Within DFT-HSE06, an O vacancy with added F near the interface of amorphous Al2O3 on bixbyite In2O3(001) (2.4 Å into the bixbyite In2O3 from interface 1) (remark: one site in one model; shallow levels aren't counted) is found to have a most stable charge state from the valence-band maximum to the conduction-band minimum of bixbyite In2O3 of 1 e.